Computed values

monoclinic Sc₂Si (P2/c) by r2SCAN meta-GGA => formation energy -0.69 eV per atom